DFT results

When monoclinic Zn<sub>2</sub>Mg<sub>5</sub>O<sub>7</sub> [C2/m] is calculated with DFT (PBEsol), the lattice parameter a is 9.471 Å, the b is 4.227 Å, the unit-cell parameter c is 6.679 Å, the D<sub>calc</sub> is 4.569 g cm⁻³, the average nearest-neighbor distance is 2.100 Å and the conventional unit cell angle β is 98.06 degrees.
When monoclinic InSc<sub>4</sub>N<sub>5</sub> [C2/m] (-0.5% strain applied along the [010] axis) is calculated with DFT (PBEsol), the mean atomic volume is 11.4 Å^3/atom.
We ran DFT (PBE) on tetragonal Al<sub>2</sub>GaPAs<sub>2</sub> [I-4m2] (biaxial ε<sub>∥</sub> = +3%, (001) plane) (remark: doubtful) and found that its static dielectric constant κ is 13.2.
When trigonal AlGaSc<sub>2</sub>N<sub>4</sub> [P3m1] is calculated with PET-OMAD-S+D3(BJ) (machine-learned potential), the enthalpy of formation is -1.42 eV atom⁻¹.
We ran DFT (PBE) on trigonal MoZrHfN<sub>3</sub> [P-3m1] (remark: doubtful: it includes the strain energy of another functional's geometry) and found that its enthalpy of formation is -1.27 eV atom⁻¹.
We ran HSE06 hybrid DFT on an atomically thin sheet of SnBi<sub>2</sub>CdS<sub>6</sub> (remark: doubtful) and found that its E<sub>vac</sub> − E<sub>VBM</sub> is 6.85 eV.
We ran DFT (PBEsol) on cubic NbTaK<sub>2</sub>O<sub>6</sub> [Fm-3m] (under an applied pressure of 7.5 GPa) and found that its mean atomic volume is 12.2 Å^3/atom.
We ran PBE+U on orthorhombic V<sub>2</sub>KRbF<sub>10</sub> [Pmc2<sub>1</sub>] and found that its lattice parameter a is 5.746 Å, its b is 7.844 Å and its unit-cell parameter c is 10.25 Å.